DFT results

crystal	case	theory	remark	reaction barrier measured from the adsorbed reactant [eV]	ETS relative to the gas-phase reactant [eV]
surface reaction Mo(PF3)6_ads → Mo(PF3)5_ads + PF3_ads on Mo(110) with a N precoverage of 4.6 × 10¹⁴ atoms/cm²	1.75 nm² cell	rev-vdW-DF2	this method missed its lab check on clean surfaces' barriers; the layer rearranges into a higher form than its reference, and a lower one may exist; the search may have missed a lower arrangement of the layer; only an estimate, as no saddle converged	2.11	1.56
elementary step SiBr3CH3* → SiBr3* + CH3* over Si/Ti-terminated C54-TiSi2(131) with lattice axes ordered a < b < c	-	optB88-vdW//rev-vdW-DF2	the same calculation in rev-vdW-DF2 missed its lab check; only an estimate, as no saddle converged; further bonds break past the saddle	0.56	-0.70